Computed values

1. bare, unpassivated NiSi(010) (space group No. 62, Pnma setting, b shortest), surface Ni atom (bonded to 4 Si, and to C and Mo of the adsorbate; 0.1 Å above the adsorbate-free surface's top heavy atom) beside intact adsorbed Mo(CO)6, surface concentration Γ = 0.89 nm⁻²: RPBE ΔSCF on r²SCAN+rVV10 geometries (remark: its lab check passed, but had no case like this; the thin slab distorts; the surface is metastable, as it has a lower form; its calibration, in a metal, may not carry over; at best metastable, as a reacted form is lower; a bond of the surface opens) Fermi-referenced Ni 2p3/2 XPS binding energy calibrated to a single measured peak 853.12 eV